the reactant-side complex (gas-phase protolysis, NiCl₂ + HI → NiClI + HCl) (triplet state) was studied in ωB97X-D3(BJ), where its scissile Ni–Cl bond distance equals 2.12 angstrom, its Mayer bond order of the Ni–Cl bond broken in the reaction equals 1.01, its scissile H–I bond distance equals 1.61 angstrom, its Mayer bond order of the H–I bond broken in the reaction equals 0.96, its r_Ni–I (bond formed during the reaction) equals 2.63 angstrom and its Ni-I Mayer bond order (bond formed by the reaction) equals 0.52.